Calculated properties

formula	space group	system	method	remark	Nb-rich equilibrium activation enthalpy of diffusion via V_Nb, with its most stable site as the zero of energy [eV]	Q (V_Nb mechanism, equilibrium, C-rich, from the most stable site) [eV]
niobium carbide (NbC)	Fm3̄m, no. 225	dissolved Sc, rich limits set by the pure elements or spontaneous vacancies, ignoring other compounds	DFT (r2SCAN)	this method missed its lab check; this route is in doubt	8.22	8.16